ordered Sc0.5In0.125Ga0.375N [P2/m] by GGA-PBEsol (remark: doubtful) -> mean high-frequency relative permittivity 10.94
BiSrBa3Sb [Imm2] by GGA-PBEsol -> density of states within about 0.4 eV of the Fermi energy 0.557 states/eV per atom, ΔE_mix vs. I4mm Ba4BiSb and I4mm Sr4BiSb -6.767 meV/atom
2H-tin disulfide, isolated sheet, 4 layers by DFT-LDA -> calculated Eg 1.22 eV; vs experiment: SnS2 (P-3m1): band gap = 2.27 eV (monolayer)
WGeSi [I4mm], (110) surface, 13.8 Å film by GGA-PBEsol -> surface formation energy 2.25 J/m²
NbFeS4 [P-6m2] by HSEsol -> largest single-site spin moment (m_max) 2.674 Bohr magnetons
hexagonal barium iodide, tellurium-for-iodine substitution (11-fold site), 16.7% Te by GGA-PBEsol (remark: doubtful) -> largest single-site spin moment (m_max) 0.581 Bohr magnetons
Ge2BiSbTe4Se [Cm] by GGA-PBEsol (remark: doubtful: the cell and its end members may not have kept one structure) -> ΔE_mix vs. Cm Ge2BiSbTe5 and Cm Ge2BiSbSe5 0.851 meV/atom
BaZnF4 [Cmc21], (110) surface, 12.1 Å film by RPBE -> calculated Eg^dir 5.320 eV
SnSb2Te4 [R-3m], isolated sheet, 1 layer by rev-vdW-DF2 -> electron affinity (EA) 4.44 eV
(010) PdTiSi2 surface [Pmc21], 14.3 Å film by AM05 (remark: doubtful: it includes the strain energy of another functional's geometry) -> surface formation energy 1.63 J/m²
(010) ordered W0.6Mo0.4 surface [Fmmm], 9.0 Å film by GGA-PBEsol (remark: doubtful: it includes the strain energy of another functional's geometry) -> surface formation energy 3.55 J/m²
titanium dioxide, (101)-oriented slab, about 10 Å thick, with S for the outermost O by GGA-PBE -> VBM depth below vacuum 7.21 eV